First-principles data

When neutral interstitial Li (Li_{i}) in orthorhombic B4NP3 (Pmm2) (32-atom cell, from the pure elements) is calculated with PBE+D3 (remark: doubtful: it includes the strain energy of another functional's geometry), the formation energy is 2.13 eV.
When monoclinic Ag2CO3 is calculated with PBE (remark: doubtful), the hole mass (harmonic mean over directions) is 1.064 m_e.
When a P substitutional on C (PC) in NaCl-type HfC (1 in 16) is calculated with r²SCAN (remark: doubtful), the substitution energy is 0.64 eV.
When a 2D form of tolbachite (CuCl2) (2 layers) is calculated with PBE+D3(BJ), the ionization energy is 6.60 eV.
When a neutral O vacancy (VO) in rutile GeO2 (P42/mnm) (24-atom cell, O-rich) is calculated with MACE-MPA-0+D3(BJ) (machine-learned potential), the formation energy is 4.81 eV.
When rhombohedral MgAg (R-3m) is calculated with PBE, the density of states within about 0.2 eV of the Fermi level is 0.314 states/eV per atom and the mean Fermi velocity is 11.27 10⁵ m/s.
We ran HSE06 on the (10-10) surface of w-BN (P63mc) (11.0 Å film) and found that its ionization energy is 7.28 eV.
We ran rev-vdW-DF2 on As substituting for Se in Mo2SeTe3 (P-6m2) (1 in 6) and found that its substitution energy is 1.06 eV.